Computed values

According to r²SCAN+rVV10, the ligand transfer F* + SiCl2(CH3)2 → Cl* + SiFCl(CH3)2, which hands Cl to a top Ga atom (originally bonded to 5 F) on amorphous GaF3 model (lateral cell area of 1.39 nm²) (remark: one site of one small amorphous model) has a product-state length of the new Cl-Ga bond of 2.08 angstrom.